the product complex (PC) for Si(NH₂)(OCH₃)₃ + NH₃ → Si(NH₂)₂(OCH₃)₂ + CH₃OH (protolysis, gas phase) (singlet state) was studied in PBE0-D3(BJ)//ωB97X-D3(BJ) (remark: not checked against measurements), where its 298 K enthalpy referenced to the isolated reactants equals 11.5 kJ mol⁻¹. Within ωB97M-V//ωB97X-D3(BJ), the reactant adduct in the vapor-phase ligand-exchange step BBr(CH₂CH₃)₂ + Zn(C₂H₅)₂ → B(CH₂CH₃)₃ + Zn(C₂H₅)Br (singlet state) (remark: not checked against measurements) is found to have a 298 K enthalpy referenced to the isolated reactants of -24.3 kJ mol⁻¹.